Calculated properties

According to DFT (LDA), C$_2$As$_2$F$_{12}$N$_2$Te$_4$ [P2$_1$/c] (remark: doubtful) has a mean electron mass of 2.98 electron masses. According to mBEEF, Bi2Te3 [P-3m1] (+1% biaxial strain in the (0001) plane) has a mean electron mass of 0.13 electron masses. When unstrained Bi2Te3 (tetradymite, R-3m) is measured, the electron mass is 0.58 m_e (density-of-states).